Simulation summary

Q: What does r2SCAN on HSE06 geometries give for interstitial H neighboring substitutional La on the Zr site in monoclinic zirconium dioxide (charge -1, spin 1/2, about C1 symmetry, nucleus: Zr with 7 O at 2.06 to 2.28 Å, 3.58 Å from the atom with the most spin) (remark: hardly checked against measurements for such a metal; this charge is never the stable one; much of the isotropic part may be the PAW potential's error; the isotropic part is numerically unsure by about 3 MHz; the orbital term is left out, and may be large; the isotropic part lacks core polarization; in a test radical the isotropic part was over 25% off the all-electron value)?
A: The isotropic ⁹¹Zr hyperfine coupling a is -7.29 MHz.

Q: What does hybrid DFT (HSE06) give for interstitial H neighboring substitutional Ta on the Hf site in HfZrO4 (HZO) (Pc) (polar orthorhombic phase, Hf and Zr in alternate (001) planes, charge +1, spin 1/2, about C1 symmetry, nucleus: Zr with 7 O at 2.04 to 2.25 Å, 3.46 Å from the atom with the most spin) (remark: hardly checked against measurements for such a metal; this charge is never the stable one; the isotropic part is numerically unsure by about 3 MHz; the isotropic part lacks core polarization)?
A: The isotropic ⁹¹Zr hyperfine coupling a is -11.2 MHz.